First-principles data

compound & symmetry & case & functional & remark & E_surf [J/m^2] \\
\hline
Y2Hf2N3 & C2/m & (010) surface, 6.7 Å film & HSE06 & doubtful: it includes the strain energy of another functional's geometry & 1.95 \\
hafnium zirconium vanadium nitride Hf₂Zr₂VN₅ & C2/m, monoclinic & (110)-oriented surface, d_slab = 11.9 Å & HISS & doubtful: it includes the strain energy of another functional's geometry & 2.93 \\